Computed values

crystal & symmetry & system & functional & remark & result \\
\hline
Sm$_3$Au$_3$Bi$_4$ & I$\bar{4}$3d, cubic & H at an interstitial site ($\mathrm{H_{i}}$), in the growth that favours it most & r²SCAN+rVV10 with HSE06 band edges & - & defect formation energy at the valence band maximum (q = +1) 1.12 eV; defect formation energy at the valence band maximum (q = 0) 1.79 eV; defect formation energy at the valence band maximum (q = -1) 2.62 eV \\
CaGeO3 & I41/a & interstitial H & DFT-HSE06 & - & transition level ε(1+/1-) measured from the VBM 4.35 eV; transition level ε(1+/1-) measured down from the CBM 0.22 eV \\
ordered Cd$_{0.25}$Zn$_{0.75}$Se & P$\bar{4}$3m, cubic & missing Cd atom (VCd) & r²SCAN with HSE06 band edges & further charges may be stable & number of unpaired electrons in the +2 charge state 0.00; number of unpaired electrons in the 0 charge state 0.00; number of unpaired electrons in the -1 charge state 1; number of unpaired electrons in the -2 charge state 0.00 \\
CaCu$_3$Ir$_4$O$_{12}$ & Im$\bar{3}$, cubic & - & DFT-r2SCAN & - & calculated band-gap energy 0.00 eV \\
filled skutterudite LaRu$_4$As$_{12}$ & Im$\bar{3}$, cubic & (100) slab, top layer 4 As, then 4 Ru & DFT-r2SCAN & - & electron work function 4.83 eV \\
AgCuAl$_2$S$_4$ & I$\bar{4}$2m, tetragonal & missing S atom (VS) & DD-RSH-CAM & - & transition level ε(2+/0) measured from the VBM 0.83 eV; transition level ε(2+/0) measured down from the CBM 2.46 eV; acceptor ionization energy (0/1-) 2.35 eV; transition level ε(0/1-) measured down from the CBM 0.94 eV; transition level ε(1-/2-) measured from the VBM 2.97 eV; transition level ε(1-/2-) measured down from the CBM 0.32 eV \\
YMn2Ge2 & I4/mmm & (103) surface, ending in Mn over Ge & DFT-r2SCAN & - & displacement of surface manganese atoms away from the middle of the slab -0.14 Å \\
Si(S$_{1-x}$Se$_x$)$_2$ (x = 0.75) & Ibam, orthorhombic & random alloy & DFT-HSE06 & - & calculated band gap with SOC 2.86 eV; calculated smallest direct band-gap energy E$_g$,dir 3.12 eV; calculated band-gap bowing 0.52 eV \\